Relaxed structures from a DFT study of an N dangling bond (backed by two Si) near the interface of SiO2 on Si3N4

They can include metastable forms and reference structures, such as a clean host or a free molecule. Learned potentials proposed many of the starting structures, and made any amorphous part.

A reaction's end (H11N81O75Si97, charge +1, net moment 1 μB), relaxed in r2SCAN:
264
Lattice="11.3 0 0 0 11.3 0 0.0291 0.0511 25.4063" pbc="T T T"
O 6.295 10.156 0.121
Si 6.866 8.635 0.218
N 1.784 6.476 0.326
Si 3.204 9.743 0.286
O 10.499 10.6 0.315
O 8.987 5.905 0.364
N 10.713 7.876 0.415
Si 9.624 2.264 0.677
O 4.981 5.942 0.786
N 4.178 8.378 0.793
O 11.074 2.959 0.941
N 1.667 9.276 0.861
Si 1.145 2.027 1.053
Si 6.113 4.819 1.072
N 3.767 11.16 1.073
N 8.293 3.106 1.284
Si 3.47 3.84 1.312
Si 5.502 10.925 1.262
Si 10.004 6.628 1.389
N 6.258 1.052 1.607
O 2.546 2.552 1.676
N 5.078 3.529 1.722
N 9.257 0.879 1.83
N 6.624 7.979 1.811
Si 1.516 6.14 1.944
Si 10.613 11.133 1.873
N 11.194 5.517 1.995
Si 7.768 1.603 2.066
N 0.665 0.896 2.222
N 2.71 4.977 2.328
Si 5.024 8.427 2.344
N 7.098 5.297 2.428
Si 1.294 9.199 2.555
Si 5.511 2.17 2.709
Si 8.024 3.904 2.787
N 5.198 10.064 2.785
Si 7.394 6.944 2.93
N 9.148 7.123 2.888
H 10.262 9.058 2.921
N 10.974 9.78 2.852
Si 3.749 11.024 2.862
N 1.468 7.55 3.064
N 7.067 2.555 3.411
Si 10.966 4.623 3.444
H 3.623 6.884 3.435
N 2.375 10.19 3.497
N 4.298 1.271 3.621
N 0.868 3.439 3.744
N 9.472 3.858 3.738
N 4.396 7.49 3.662
Si 0.693 1.71 3.825
Si 2.373 4.255 3.835
H 9.69 1.808 4.055
N 10.455 1.301 4.47
Si 9.658 6.736 4.52
N 11.156 6.001 4.642
N 6.823 7.407 4.573
N 2.417 5.68 4.729
Si 1.335 6.926 4.705
N 1.946 1.15 4.907
N 3.423 3.527 4.984
Si 3.512 1.866 5.074
N 8.434 5.581 5.117
Si 5.239 7.217 5.12
Si 1.888 10.721 5.076
H 7.346 2.485 5.188
Si 8.999 4.04 5.445
N 0.333 10.399 5.674
Si 10.294 0.3 5.782
N 9.271 7.798 5.837
Si 7.788 6.878 5.912
N 7.95 2.788 5.969
Si 3.296 4.982 5.951
N 4.895 5.624 5.965
N 1.851 7.7 6.21
N 3.081 10.154 6.217
H 10.844 4.961 6.344
N 8.923 10.687 6.284
H 5.576 10.671 6.392
N 10.154 4.278 6.644
N 5.04 8.246 6.551
N 4.213 1.546 6.659
Si 3.336 8.535 6.779
Si 9.306 9.086 6.894
Si 4.304 11.121 6.946
N 10.749 0.845 7.317
N 2.272 5.167 7.364
Si 5.764 5.382 7.422
N 7.015 6.58 7.402
Si 0.372 10.633 7.38
Si 7.535 2.425 7.566
Si 1.809 6.789 7.736
N 7.693 9.161 7.748
Si 8 10.883 7.766
N 6.811 0.859 7.921
N 6.113 3.584 7.903
Si 6.321 8.148 7.87
N 10.766 9.284 7.955
N 1.65 0.202 8.148
Si 4.59 2.475 8.104
Si 10.263 3.792 8.239
N 0.59 3.155 8.263
N 3.144 7.716 8.338
Si 0.547 1.489 8.413
N 8.952 2.688 8.513
Si 1.951 4.069 8.637
N 4.739 5.605 8.707
N 4.232 10.839 8.675
N 3.233 3.056 8.897
H 6.182 3.761 8.918
N 0.575 6.941 8.941
Si 5.673 0.35 9.245
N 8.89 11.157 9.207
Si 0.236 8.597 9.309
Si 2.606 10.954 9.44
Si 4.292 7.024 9.46
N 5.619 8.145 9.479
Si 9.434 1.444 9.618
N 10.224 4.846 9.591
N 5.091 1.843 9.706
N 1.71 9.526 9.865
N 11.115 1.262 9.981
N 1.719 4.832 10.168
H 9.389 4.797 10.158
Si 0.248 5.73 10.217
N 6.478 10.641 10.304
Si 3.563 2.283 10.453
N 2.432 0.967 10.683
Si 8.063 11.173 10.701
N 10.912 8.679 10.899
Si 5.875 9.134 10.869
N 8.452 1.578 10.999
N 3.883 6.49 11.042
H 8.802 7.048 11.051
Si 0.659 0.847 11.398
Si 2.948 5.013 11.354
Si 1.188 9.196 11.475
N 3.68 3.464 11.723
N 11.17 6.244 11.846
Si 9.976 7.538 11.786
O 7.057 8.739 11.939
N 4.471 9.178 11.922
N 8.716 10.751 12.249
Si 3.781 7.634 12.338
N 0.965 10.661 12.285
N 2.047 7.99 12.394
Si 9.093 1.166 12.518
N 10.797 1.587 12.609
O 2.243 5.398 12.778
O 5.613 4.741 12.935
Si 1.161 6.594 12.944
Si 7.447 9.933 13.026
N 6.1 11.064 13.04
Si 4.543 3.537 13.276
N 9.626 8.161 13.338
Si 4.618 10.252 13.334
O 3.272 11.141 13.531
O 5.425 2.24 13.599
H 10.21 8.964 13.552
O 8.055 1.631 13.698
N 4.667 7.051 13.762
Si 1.715 10.739 13.819
Si 6.025 5.959 13.924
O 7.471 6.751 13.895
Si 6.519 1.141 13.98
Si 0.132 1.883 14.151
O 1.233 3.056 14.176
O 0.849 6.865 14.52
Si 8.424 7.936 14.542
O 0.907 0.542 14.64
O 3.62 3.745 14.632
O 1.553 9.401 14.673
N 7.576 9.437 14.668
N 4.852 9.546 14.909
O 10.28 2.208 15.212
O 6.21 5.154 15.329
Si 4.528 7.915 15.26
Si 2.263 3.278 15.428
O 6.394 0.523 15.489
Si 1.543 8.002 15.472
Si 6.29 10.182 15.657
O 3.062 7.606 15.849
O 9.129 7.76 15.978
O 2.437 1.855 16.241
O 5.658 7.401 16.329
O 1.529 4.346 16.455
Si 6.344 5.964 16.723
Si 10.248 1.994 16.812
O 10.511 5.777 16.823
O 0.814 8.229 16.882
O 8.75 1.55 17.145
Si 9.316 6.776 17.247
O 0.088 0.953 17.261
O 7.837 6.087 17.342
O 6.157 9.946 17.261
Si 1.695 0.886 17.374
Si 0.219 4.657 17.413
O 1.974 10.563 17.474
O 10.591 3.355 17.578
O 5.466 5.137 17.754
Si 1.216 9.248 18.098
O 4.677 2.789 18.362
Si 7.971 1.788 18.534
O 7.274 3.252 18.573
Si 5.831 10.768 18.63
O 6.835 0.699 18.703
O 2.257 1.569 18.734
Si 5.796 3.905 18.733
O 9.684 7.494 18.666
O 11.09 9.705 18.724
O 4.374 0.158 18.76
O 0.611 5.115 18.898
Si 3.826 1.642 19.129
O 2.09 8.392 19.19
Si 9.983 8.842 19.54
O 9.055 1.5 19.691
O 8.561 9.57 19.762
O 6.031 9.838 19.947
O 5.731 4.601 20.184
O 3.834 6.551 20.201
Si 0.741 4.974 20.503
Si 2.507 7.464 20.474
O 3.93 2.111 20.671
O 1.837 3.804 20.725
O 1.318 6.44 20.945
Si 7.378 9.841 20.853
O 10.613 8.747 21.046
Si 4.833 5.603 21.08
Si 8.97 0.996 21.226
O 10.652 4.549 21.286
Si 3.134 3.238 21.51
O 7.673 11.325 21.488
O 10.248 0.075 21.588
O 2.893 8.458 21.709
O 8.949 2.413 22.019
O 3.984 4.543 21.977
O 5.791 6.53 21.971
O 7.284 8.709 22.01
Si 10.844 9.97 22.117
O 1.123 10.275 22.349
Si 10.034 3.549 22.448
O 2.657 2.449 22.814
Si 6.811 7.4 22.861
Si 2.19 9.214 22.94
O 11.27 2.666 22.987
O 8.092 6.484 23.272
O 10.131 9.479 23.482
Si 1.393 2.925 23.665
O 9.328 4.318 23.698
O 1.434 4.609 23.737
O 1.272 8.154 23.771
O 3.664 6.55 23.987
O 3.217 9.838 24.045
Si 8.325 5.36 24.426
N 6.106 7.789 24.379
Si 2.526 5.503 24.554
H 9.532 1.816 24.719
O 1.487 1.874 24.904
O 6.908 4.772 25.014
Si 4.692 7.175 25.111
Si 9.956 9.282 25.067
O 3.347 4.244 25.172
O 8.439 8.898 25.341
Si 1.067 7.997 25.359

A reaction's end (H11N81O75Si97, charge +1, net moment 1 μB), relaxed in r2SCAN:
264
Lattice="11.3 0 0 0 11.3 0 0.0291 0.0511 25.4063" pbc="T T T"
O 6.306 10.134 0.139
Si 6.876 8.615 0.238
N 1.803 6.468 0.332
Si 3.212 9.726 0.301
O 10.509 10.58 0.308
O 8.992 5.89 0.381
N 10.721 7.859 0.426
Si 9.642 2.236 0.662
O 4.989 5.931 0.8
N 4.191 8.362 0.816
O 11.08 2.947 0.939
N 1.673 9.263 0.871
Si 1.152 2.013 1.05
Si 6.111 4.798 1.071
N 3.772 11.14 1.09
N 8.3 3.072 1.247
Si 3.477 3.822 1.315
Si 5.502 10.901 1.274
Si 10.021 6.607 1.398
N 6.254 1.032 1.601
O 2.551 2.536 1.676
N 5.086 3.509 1.723
N 9.268 0.857 1.833
N 6.641 7.962 1.84
Si 10.629 11.11 1.863
Si 7.768 1.575 2.04
N 11.22 5.511 1.994
Si 1.545 6.134 1.952
N 0.666 0.884 2.219
N 2.727 4.961 2.333
N 7.114 5.265 2.423
Si 5.035 8.408 2.371
Si 1.31 9.187 2.567
Si 5.517 2.15 2.716
Si 8.038 3.868 2.745
N 5.208 10.047 2.803
Si 7.408 6.903 2.931
N 9.159 7.071 2.926
H 10.272 9.044 2.924
N 10.983 9.764 2.853
Si 3.758 11.012 2.884
N 1.493 7.54 3.069
N 7.089 2.533 3.388
Si 10.99 4.625 3.437
H 3.688 6.83 3.466
N 2.382 10.18 3.51
N 4.308 1.26 3.634
N 0.878 3.435 3.747
N 9.478 3.879 3.701
N 4.442 7.463 3.696
Si 0.703 1.701 3.828
Si 2.393 4.242 3.846
H 9.686 1.54 3.863
N 10.456 1.32 4.472
N 11.188 5.995 4.65
Si 9.7 6.742 4.558
N 6.875 7.236 4.607
N 2.443 5.669 4.73
Si 1.375 6.923 4.715
N 1.948 1.141 4.907
N 3.434 3.516 4.995
Si 3.522 1.853 5.106
Si 1.892 10.71 5.094
H 7.396 2.391 5.196
Si 5.259 7.156 5.174
N 8.55 5.518 5.286
Si 9.047 3.892 5.397
N 0.329 10.394 5.675
Si 10.284 0.298 5.775
N 9.28 7.785 5.87
N 8.042 2.654 5.952
Si 3.311 4.973 5.967
N 4.875 5.641 6.046
Si 7.823 6.839 5.999
N 1.864 7.705 6.202
N 3.082 10.142 6.232
H 10.921 4.895 6.278
N 8.916 10.681 6.276
H 5.556 10.665 6.43
N 5.09 8.259 6.542
N 10.21 4.238 6.599
N 4.176 1.529 6.685
Si 3.369 8.522 6.783
Si 9.307 9.098 6.92
Si 4.284 11.129 6.975
N 10.745 0.862 7.295
N 2.27 5.172 7.368
N 7.009 6.546 7.445
Si 0.37 10.644 7.377
Si 5.792 5.258 7.467
Si 7.449 2.473 7.555
N 6.058 3.534 7.657
Si 1.831 6.805 7.736
N 7.705 9.159 7.761
Si 7.981 10.9 7.761
N 6.791 0.865 7.925
Si 6.333 8.139 7.881
N 10.764 9.301 7.961
Si 4.658 2.544 8.093
N 1.634 0.221 8.152
N 0.555 3.184 8.244
Si 10.226 3.811 8.256
N 3.18 7.69 8.312
Si 0.524 1.501 8.404
N 8.915 2.727 8.498
Si 1.95 4.078 8.634
N 4.214 10.842 8.702
N 3.239 3.078 8.878
N 4.894 5.535 8.874
N 0.589 6.964 8.937
N 8.884 11.185 9.194
Si 5.655 0.372 9.251
Si 0.243 8.618 9.312
Si 2.594 10.972 9.448
Si 4.291 7.018 9.457
N 5.613 8.15 9.479
Si 9.398 1.485 9.606
N 10.191 4.907 9.557
H 5.257 4.979 9.642
N 5.085 1.864 9.712
N 1.695 9.551 9.874
N 11.091 1.311 9.97
H 9.336 4.904 10.095
N 1.683 4.824 10.167
Si 0.236 5.761 10.204
N 6.471 10.65 10.299
Si 3.557 2.302 10.431
N 2.408 0.998 10.678
Si 8.052 11.189 10.69
N 10.894 8.698 10.893
Si 5.859 9.148 10.863
N 8.431 1.595 10.993
N 3.835 6.504 11.04
H 8.781 7.069 11.038
Si 0.643 0.878 11.389
Si 2.906 5.026 11.363
Si 1.165 9.223 11.478
N 3.66 3.487 11.713
N 11.148 6.262 11.833
Si 9.955 7.559 11.773
O 7.038 8.753 11.94
N 4.453 9.191 11.916
N 8.7 10.769 12.242
Si 3.75 7.652 12.329
N 0.937 10.69 12.282
N 2.018 8.019 12.406
Si 9.074 1.185 12.511
N 10.777 1.615 12.601
O 2.204 5.415 12.785
O 5.601 4.758 12.924
Si 1.13 6.62 12.944
Si 7.43 9.951 13.018
N 6.08 11.078 13.037
Si 4.528 3.554 13.263
N 9.607 8.178 13.327
Si 4.6 10.263 13.328
H 10.189 8.984 13.537
O 3.249 11.145 13.53
O 5.406 2.256 13.593
O 8.036 1.646 13.694
N 4.645 7.065 13.754
Si 1.688 10.759 13.814
Si 6.005 5.977 13.915
O 7.452 6.768 13.894
Si 6.499 1.157 13.973
Si 0.112 1.907 14.144
O 1.211 3.082 14.177
O 0.813 6.886 14.521
Si 8.409 7.954 14.533
O 0.892 0.571 14.634
O 3.603 3.764 14.621
O 1.506 9.429 14.68
N 7.564 9.455 14.662
N 4.838 9.559 14.906
O 10.261 2.224 15.211
O 6.189 5.17 15.321
Si 4.506 7.929 15.251
Si 2.25 3.296 15.421
O 6.377 0.54 15.484
Si 1.515 8.024 15.466
Si 6.277 10.198 15.65
O 3.036 7.629 15.832
O 9.122 7.775 15.968
O 2.431 1.872 16.235
O 5.628 7.41 16.329
O 1.519 4.36 16.456
Si 6.327 5.978 16.715
Si 10.24 2.004 16.809
O 10.498 5.787 16.824
O 0.802 8.24 16.889
O 8.748 1.549 17.154
Si 9.303 6.791 17.238
O 0.085 0.967 17.257
O 7.822 6.108 17.331
O 6.154 9.958 17.256
Si 1.692 0.899 17.366
Si 0.207 4.668 17.411
O 1.969 10.575 17.474
O 10.58 3.366 17.578
O 5.465 5.14 17.753
Si 1.212 9.26 18.099
O 4.683 2.792 18.359
Si 7.971 1.79 18.542
O 7.278 3.255 18.582
Si 5.83 10.771 18.63
O 6.833 0.703 18.715
O 2.259 1.579 18.727
Si 5.799 3.91 18.732
O 9.673 7.509 18.659
O 11.088 9.718 18.733
O 4.373 0.16 18.761
O 0.599 5.122 18.899
Si 3.827 1.647 19.123
O 2.087 8.403 19.193
Si 9.981 8.849 19.539
O 9.054 1.498 19.701
O 8.56 9.576 19.776
O 6.029 9.838 19.947
O 5.73 4.608 20.183
O 3.837 6.563 20.206
Si 0.738 4.979 20.501
Si 2.505 7.471 20.474
O 3.929 2.117 20.666
O 1.832 3.807 20.726
O 1.319 6.442 20.944
Si 7.371 9.842 20.86
O 10.616 8.744 21.045
Si 4.833 5.607 21.081
Si 8.966 0.992 21.235
O 10.651 4.551 21.293
Si 3.132 3.242 21.504
O 7.667 11.325 21.499
O 10.241 0.068 21.606
O 2.888 8.459 21.716
O 8.95 2.409 22.029
O 3.979 4.547 21.974
O 5.795 6.524 21.983
O 7.277 8.709 22.02
Si 10.84 9.96 22.123
O 1.116 10.269 22.373
Si 10.037 3.546 22.451
O 2.661 2.449 22.81
Si 6.815 7.396 22.87
O 11.274 2.665 22.989
Si 2.188 9.207 22.952
O 8.1 6.483 23.284
O 10.122 9.452 23.482
Si 1.398 2.919 23.664
O 9.335 4.312 23.709
O 1.44 4.603 23.748
O 1.272 8.143 23.781
O 3.677 6.541 23.995
O 3.222 9.818 24.06
Si 8.331 5.354 24.434
N 6.116 7.774 24.396
Si 2.539 5.493 24.559
H 9.565 1.768 24.709
O 1.493 1.864 24.901
O 6.912 4.765 25.017
Si 4.7 7.164 25.124
Si 9.962 9.259 25.068
O 3.361 4.233 25.176
Si 1.077 7.984 25.369
O 8.449 8.878 25.368

A reaction's end (H11N81O75Si97, charge +1, net moment 1 μB), relaxed in r2SCAN:
264
Lattice="11.3 0 0 0 11.3 0 0.0291 0.0511 25.4063" pbc="T T T"
O 6.294 10.154 0.133
Si 6.864 8.634 0.234
N 1.786 6.476 0.328
Si 3.204 9.742 0.295
O 10.498 10.598 0.315
O 8.99 5.902 0.367
N 10.711 7.873 0.42
Si 9.622 2.264 0.678
O 4.982 5.938 0.79
N 4.177 8.376 0.805
O 11.074 2.957 0.937
N 1.665 9.276 0.863
Si 1.144 2.025 1.051
Si 6.114 4.813 1.076
N 3.765 11.159 1.081
N 8.291 3.107 1.284
Si 3.471 3.838 1.315
Si 5.5 10.925 1.274
Si 10.002 6.625 1.398
N 6.256 1.052 1.615
O 2.546 2.55 1.671
N 5.079 3.526 1.724
N 9.254 0.878 1.825
N 6.621 7.979 1.827
Si 1.519 6.139 1.947
Si 10.611 11.134 1.875
N 11.197 5.516 1.994
Si 7.766 1.605 2.069
N 0.666 0.893 2.217
N 2.713 4.975 2.33
N 7.098 5.294 2.43
Si 5.021 8.429 2.36
Si 1.292 9.201 2.558
Si 5.51 2.17 2.721
Si 8.026 3.903 2.792
N 10.971 9.779 2.85
N 5.194 10.066 2.796
Si 7.388 6.936 2.943
N 9.143 7.113 2.899
H 10.259 9.059 2.931
Si 3.746 11.029 2.874
N 1.468 7.551 3.064
N 7.068 2.558 3.413
Si 10.972 4.619 3.441
H 3.617 6.893 3.454
N 2.372 10.191 3.502
N 4.296 1.276 3.633
N 0.873 3.436 3.742
N 9.483 3.852 3.729
N 4.393 7.496 3.68
Si 0.698 1.706 3.823
Si 2.378 4.253 3.839
H 9.702 1.83 4.056
N 10.456 1.294 4.453
Si 9.649 6.718 4.532
N 11.154 5.998 4.641
N 6.819 7.378 4.591
N 2.412 5.679 4.731
Si 1.329 6.923 4.702
N 1.945 1.151 4.909
N 3.426 3.531 4.993
Si 3.516 1.867 5.103
N 8.436 5.546 5.129
Si 5.232 7.207 5.141
Si 1.878 10.725 5.08
H 7.399 2.455 5.207
Si 9.027 4.006 5.446
N 0.317 10.405 5.668
Si 10.272 0.31 5.775
Si 7.782 6.835 5.931
N 9.258 7.774 5.852
N 8.048 2.706 5.965
Si 3.293 4.986 5.956
N 4.872 5.653 6.003
N 1.838 7.701 6.209
N 3.064 10.152 6.225
H 10.876 4.951 6.347
N 8.909 10.681 6.274
H 5.548 10.666 6.4
N 10.187 4.265 6.639
N 5.029 8.246 6.569
N 4.175 1.543 6.691
Si 3.322 8.539 6.779
Si 9.283 9.082 6.887
Si 4.282 11.135 6.957
N 10.732 0.851 7.312
N 2.247 5.17 7.363
Si 5.784 5.269 7.443
N 7.002 6.547 7.415
Si 0.352 10.638 7.37
Si 7.47 2.483 7.558
N 6.066 3.553 7.681
Si 1.781 6.788 7.723
N 7.68 9.16 7.748
Si 7.978 10.895 7.749
N 6.793 0.864 7.92
Si 6.328 8.122 7.857
N 10.747 9.289 7.949
N 1.632 0.2 8.142
Si 4.671 2.56 8.103
Si 10.247 3.785 8.238
N 0.583 3.152 8.297
N 3.103 7.723 8.348
Si 0.53 1.485 8.412
N 8.927 2.703 8.516
Si 1.955 4.061 8.627
N 4.734 5.58 8.705
N 4.221 10.822 8.687
N 3.255 3.081 8.903
N 0.55 6.945 8.935
Si 5.663 0.359 9.23
N 8.873 11.16 9.194
Si 0.215 8.604 9.296
Si 4.29 7.031 9.363
Si 2.598 10.953 9.423
N 5.613 8.125 9.488
Si 9.408 1.454 9.601
N 10.2 4.853 9.586
N 5.096 1.843 9.711
N 1.69 9.53 9.854
N 11.094 1.249 9.979
H 9.371 4.768 10.157
N 1.704 4.861 10.162
Si 0.212 5.743 10.201
N 6.464 10.642 10.304
Si 3.572 2.26 10.418
N 2.421 0.963 10.673
Si 8.053 11.171 10.686
N 10.903 8.675 10.899
Si 5.862 9.146 10.859
N 8.447 1.568 11.003
H 8.782 7.057 11.049
N 4.006 6.409 11.093
H 4.927 5.97 11.243
Si 0.658 0.834 11.381
Si 2.856 4.903 11.388
Si 1.182 9.193 11.452
N 3.665 3.428 11.739
N 11.143 6.238 11.845
Si 9.958 7.542 11.781
O 7.026 8.729 11.945
N 4.459 9.182 11.933
N 8.709 10.731 12.236
N 2.059 7.93 12.316
N 0.981 10.645 12.284
Si 3.779 7.663 12.388
Si 9.099 1.144 12.508
N 10.802 1.559 12.61
O 2.208 5.369 12.795
O 5.584 4.772 12.919
Si 1.134 6.583 12.931
Si 7.439 9.929 13.019
N 6.099 11.069 13.047
Si 4.545 3.525 13.282
N 9.618 8.16 13.339
Si 4.619 10.269 13.344
H 10.18 8.986 13.528
O 3.284 11.175 13.535
O 5.472 2.268 13.61
O 8.08 1.605 13.709
N 4.662 7.053 13.78
Si 1.731 10.741 13.811
Si 6.025 5.959 13.95
O 7.465 6.75 13.912
Si 6.539 1.14 13.986
Si 0.134 1.855 14.151
O 1.248 3.019 14.165
O 0.857 6.88 14.505
Si 8.423 7.943 14.549
O 3.622 3.738 14.633
O 1.635 9.373 14.629
O 0.897 0.508 14.653
N 7.57 9.438 14.666
N 4.848 9.548 14.917
O 10.293 2.205 15.214
O 6.201 5.133 15.335
Si 4.53 7.921 15.285
Si 2.262 3.261 15.426
O 6.396 0.526 15.495
Si 1.56 8.001 15.469
Si 6.292 10.187 15.662
O 3.07 7.586 15.871
O 9.127 7.766 15.985
O 2.442 1.844 16.242
O 5.674 7.39 16.326
O 1.524 4.336 16.44
Si 6.354 5.95 16.73
Si 10.249 1.996 16.815
O 10.526 5.786 16.816
O 0.811 8.253 16.861
O 8.75 1.554 17.144
Si 9.325 6.776 17.249
O 0.091 0.96 17.272
O 7.851 6.071 17.331
O 6.152 9.942 17.263
Si 1.697 0.885 17.383
Si 0.223 4.657 17.41
O 1.975 10.563 17.477
O 10.584 3.364 17.574
O 5.473 5.134 17.762
Si 1.214 9.249 18.099
O 4.681 2.79 18.367
Si 7.976 1.786 18.537
O 7.277 3.249 18.584
Si 5.833 10.767 18.636
O 6.837 0.697 18.695
O 2.262 1.572 18.738
Si 5.8 3.902 18.748
O 9.687 7.491 18.668
O 11.087 9.701 18.722
O 4.376 0.158 18.763
O 0.621 5.113 18.892
Si 3.83 1.643 19.137
O 2.088 8.384 19.18
Si 9.983 8.84 19.547
O 9.061 1.49 19.688
O 8.559 9.562 19.766
O 6.032 9.837 19.95
O 5.734 4.607 20.192
O 3.835 6.554 20.204
Si 0.744 4.972 20.5
Si 2.506 7.465 20.476
O 3.936 2.114 20.676
O 1.844 3.806 20.719
O 1.315 6.44 20.939
Si 7.378 9.839 20.861
O 10.618 8.746 21.049
Si 4.834 5.609 21.09
Si 8.974 0.994 21.228
O 10.653 4.547 21.277
Si 3.135 3.241 21.514
O 7.673 11.327 21.485
O 10.247 0.069 21.592
O 2.885 8.463 21.707
O 8.952 2.414 22.012
O 3.985 4.545 21.98
O 5.791 6.538 21.976
O 7.282 8.712 22.019
Si 10.844 9.967 22.128
Si 10.035 3.552 22.446
O 1.122 10.275 22.358
O 2.655 2.449 22.813
Si 6.81 7.403 22.875
Si 2.189 9.212 22.949
O 11.273 2.671 22.981
O 8.091 6.487 23.277
O 10.125 9.472 23.486
Si 1.393 2.928 23.668
O 9.326 4.323 23.691
O 1.437 4.612 23.735
O 1.269 8.151 23.774
O 3.666 6.551 23.991
O 3.219 9.832 24.051
Si 8.324 5.36 24.431
N 6.105 7.79 24.39
Si 2.528 5.505 24.559
H 9.529 1.822 24.717
O 1.485 1.873 24.901
O 6.907 4.772 25.014
Si 4.691 7.175 25.122
Si 9.953 9.278 25.075
O 3.346 4.243 25.174
O 8.436 8.894 25.35
Si 1.065 7.996 25.364
